DFT results

At the r2SCAN+rVV10 level, MoCl5 adsorbed on a full inhibitor layer of phenol (bound by phenol + OH* → C6H5O* + H2O; 4.1 per nm²) on amorphous SiO₂ with 4.1×10¹⁴ OH/cm² (1.45 nm² supercell) (remark: one patch of a glass that a learned potential made; the slab has a lower form) shows a d(Cl_mol···H_inh), shortest of 2.77 angstrom, a height of the precursor Mo atom above the topmost heavy atom of the undisturbed layer of 0.4 angstrom and an adsorbate net charge from Bader analysis of -0.17 e.
At the r2SCAN+rVV10 level, MoCl5 adsorbed on a full inhibitor layer of isopropanol (bound by iPrOH → C3H7O* + ½ H2; 5.0 per nm²) on bare TiN(100) (1.78 nm² cell) (remark: the adsorbed precursor is ionized, so this holds only at about one per cell) shows a d(Cl_mol···H_inh), shortest of 2.66 angstrom, a height of the precursor Mo atom above the topmost heavy atom of the undisturbed layer of 2.6 angstrom and an adsorbate net charge from Bader analysis of -0.88 e.
At the r2SCAN+rVV10 level, HfCl4 adsorbed on a full inhibitor layer of butylphosphonic acid (bound by BuPO3H2 → PC4H10O3* + ½ H2; 4.8 per nm²) on bare Pt(111) (1.67 nm² cell) shows a d(Cl_mol···H_inh), shortest of 2.21 angstrom, a d(Hf_mol···O_inh), shortest of 2.24 angstrom, a height of the precursor Hf atom above the topmost heavy atom of the undisturbed layer of 1.8 angstrom and an adsorbate net charge from Bader analysis of -0.02 e.
According to r2SCAN+rVV10, HfCl4 adsorbed on a full inhibitor layer of butanethiol (bound by BuSH → C4H9S* + ½ H2; 5.9 per nm²), less one molecule per cell, on clean Cu(100) (1.01 nm² supercell) (remark: the adsorbed precursor has a lower state, perhaps behind a barrier; the reference layer relaxed to a lower form) has a d(Cl_mol···H_inh), shortest of 2.93 angstrom, a height of the precursor Hf atom above the topmost heavy atom of the undisturbed layer of 2.0 angstrom and an adsorbate net charge from Bader analysis of -0.07 e.
At the r2SCAN+rVV10 level, MoCl5 adsorbed on a full inhibitor layer of (dimethylamino)trimethylsilane (bound by SiMe3(NMe2) → SiC5H14N* + H*; 2.7 per nm²) on clean CoSi₂(111) terminated by a Si-Co-Si trilayer (1.10 nm² supercell) (remark: the adsorbed precursor is ionized, so this holds only at about one per cell) shows a d(Cl_mol···H_inh), shortest of 2.74 angstrom, a height of the precursor Mo atom above the topmost heavy atom of the undisturbed layer of 1.7 angstrom and an adsorbate net charge from Bader analysis of -0.57 e.
At the r2SCAN+rVV10 level, HfCl4 adsorbed on a full inhibitor layer of pinacolborane (bound by HBpin → BC6H12O2* + ½ H2; 2.7 per nm²) on clean W(110) (1.48 nm² supercell) (remark: it binds more strongly between the inhibitors) shows a d(Cl_mol···H_inh), shortest of 2.93 angstrom, a height of the precursor Hf atom above the topmost heavy atom of the undisturbed layer of 2.4 angstrom and an adsorbate net charge from Bader analysis of -0.08 e.